First-principles data

At the r2SCAN+D3(BJ) level, Mg2CdZnSe4 in Pm (+2% uniaxial strain along [100], other dimensions held) shows a strain energy of 2.943 meV atom⁻¹ and a uniaxial normal stress (compression negative) of 1.833 GPa.
At the GGA-PBEsol level, PbTi2NbO6 in R32 shows a theoretical electronic band gap of 0.0 eV.
At the PET-MAD-S 1.6+D3(BJ) (machine-learned potential) level, tetragonal PbZnTe2 in P-4m2 (in the HgZnTe2 lattice) shows a lowest ω_opt(Γ) (< 0 if imaginary) of -33.97 cm⁻¹.
According to PET-OMat-S (machine-learned potential), a sheet of Ge2MnSe4 (remark: doubtful: it includes the strain energy of another functional's geometry) has a heat of formation of -0.3 eV per atom.